First-principles data

r2SCAN on HSE06 geometries gives the (Al_Mg–H_i) defect complex in rocksalt magnesia (charge +1, spin 1/2, about Cs symmetry, nucleus: Mg with 1 H at 1.91 Å and 6 O at 2.08 to 2.18 Å, 1.91 Å from the atom with the most spin) (remark: this charge is never the stable one; the isotropic part lacks core polarization) a ²⁵Mg Fermi contact term a_iso of 2.92 MHz and an anisotropic ²⁵Mg hyperfine coupling constant b (A∥ = a + 2b) of -0.44 MHz. DD-PBE0 on HSE06 geometries predicts that Mg on Hf's site next to Sr on Hf's site in HfZrO4 [Pc] (polar orthorhombic phase, Hf and Zr in alternate (001) planes, charge -1, spin 1/2, about C1 symmetry, nucleus: Mg with 7 O at 1.92 to 2.31 Å, part of the defect, 2.13 Å from the atom with the most spin) (remark: this charge is never the stable one; the isotropic part lacks core polarization) has a ²⁵Mg Fermi contact term a_iso of 2.14 MHz and an anisotropic ²⁵Mg hyperfine coupling constant b (A∥ = a + 2b) of -0.25 MHz. DD-PBE0 on HSE06 geometries predicts that Mg on Al's site next to interstitial Cu in alpha-Al2O3 [R-3c] (charge -1, spin 1/2, about C3 symmetry, nucleus: Mg with 6 O at 1.91 to 2.20 Å, part of the defect, 2.48 Å from the atom with the most spin) (remark: this charge is never the stable one; the isotropic part lacks core polarization) has a ²⁵Mg Fermi contact term a_iso of -0.30 MHz and an anisotropic ²⁵Mg hyperfine coupling constant b (A∥ = a + 2b) of -0.08 MHz. DD-PBE0 on HSE06 geometries gives the Mg_B defect in h-boron nitride (at the measured lattice, charge 0, spin 1/2, about C1 symmetry, nucleus: Mg with 4 N at 1.90 to 2.17 Å, part of the defect, 1.99 Å from the atom with the most spin) (remark: the isotropic part lacks core polarization) a ²⁵Mg Fermi contact term a_iso of 8.76 MHz and an anisotropic ²⁵Mg hyperfine coupling constant b (A∥ = a + 2b) of -0.87 MHz. HSE06 hybrid DFT gives the (Mg_Ga–V_P) defect complex in zincblende gallium(III) phosphide [F-43m] (charge -1, spin 1/2, about Cs symmetry, nucleus: Mg with 3 P at 2.52 to 2.55 Å, part of the defect, 3.28 Å from the atom with the most spin) (remark: the isotropic part lacks core polarization) a ²⁵Mg Fermi contact term a_iso of 1.92 MHz and an anisotropic ²⁵Mg hyperfine coupling constant b (A∥ = a + 2b) of -0.51 MHz. PBEsol on HSE06 geometries gives Mg on Ge's site in alpha-quartz GeO2 [P3121] (charge +1, spin 3/2, about C2 symmetry, nucleus: Mg with 4 O at 1.90 to 1.97 Å, part of the defect, 1.97 Å from the atom with the most spin) (remark: a lower, rearranged state exists; the ground state is unsure; the isotropic part lacks core polarization) a ²⁵Mg Fermi contact term a_iso of 3.71 MHz and an anisotropic ²⁵Mg hyperfine coupling constant b (A∥ = a + 2b) of -0.04 MHz. HSE06 hybrid DFT predicts that the (Cl_O–Mg_Zr) defect complex in baddeleyite (zirconium oxide) (charge 0, spin 1/2, on the O site with 3 Zr at a mean 2.09 Å, about C1 symmetry, nucleus: Mg with 5 O at 1.95 to 2.45 Å and 1 Cl at 2.34 Å, part of the defect, 2.33 Å from the atom with the most spin) (remark: this charge is never the stable one; the isotropic part lacks core polarization) has a ²⁵Mg Fermi contact term a_iso of 1.31 MHz and an anisotropic ²⁵Mg hyperfine coupling constant b (A∥ = a + 2b) of -0.23 MHz.